Q: What does r2SCAN give for a pair made of a C atom occupying an O lattice site and an Y atom occupying a Hf lattice site (C_O–Y_Hf) in ferroelectric orthorhombic HfO2 (charge 0, at a 4-fold site of O, C1 symmetry, atom: the defect's C, with 1 O, 3 Hf and 1 Y as neighbours)?
A: The highest single-atom vibrational wavenumber with all other atoms frozen is 736 1/cm, the single-atom vibrational frequency along the axis of intermediate stiffness with all other atoms frozen is 642 1/cm and the Einstein wavenumber along the softest principal axis (all other atoms fixed) is 482 1/cm.

Q: What does r2SCAN give for a pair made of an Al atom occupying a Ga lattice site and a Be atom occupying a Ga lattice site (Al_Ga–Be_Ga) in GaN (gallium nitride) (charge 0, Cs symmetry, atom: the defect's Al, with 4 N as neighbours)?
A: The highest single-atom vibrational wavenumber with all other atoms frozen is 479 1/cm, the single-atom vibrational frequency along the axis of intermediate stiffness with all other atoms frozen is 462 1/cm and the Einstein wavenumber along the softest principal axis (all other atoms fixed) is 416 1/cm.

Task: estimate the r2SCAN result for B on Al's site next to a vacancy of N in wurtzite AlN [P63mc] (charge 0, Cs symmetry, atom: the defect's B, with 3 N as neighbours).
Answer: highest single-atom vibrational wavenumber with all other atoms frozen 626 1/cm, single-atom vibrational frequency along the axis of intermediate stiffness with all other atoms frozen 584 1/cm and Einstein wavenumber along the softest principal axis (all other atoms fixed) 529 1/cm

Q: What does r2SCAN give for Sc on Si's site next to interstitial O in 4H-SiC [P63mc] (4H polytype, charge 0, Cs symmetry, atom: the defect's O, with 1 C, 1 Si and 1 Sc as neighbours)?
A: The highest single-atom vibrational wavenumber with all other atoms frozen is 959 1/cm, the single-atom vibrational frequency along the axis of intermediate stiffness with all other atoms frozen is 597 1/cm and the Einstein wavenumber along the softest principal axis (all other atoms fixed) is 237 1/cm.